Simulation summary

compound; system; theory; remark; distance from the Na atom to its nearest neighbour, N (charge +1) [Å]; displacement of the Na atom from the lattice site (charge +1) [Å]; distance from the Na atom to its nearest neighbour, N (charge 0) [Å]; displacement of the Na atom from the lattice site (charge 0) [Å]
c-boron nitride; Na substitutional on B (NaB); DFT-r2SCAN; this charge state isn't settled; 1.89; 0.05; 1.88; 0.06